Within r²SCAN+rVV10, ZrGeTe4(010) (Cmc21)/RbSmO2(10-14) (R-3m) is found to have a work of separation W_sep of 0.29 J/m², a shortest nearest-neighbour distance across the interface of 2.76 angstrom and an interfacial dipole shift of 1.17 eV.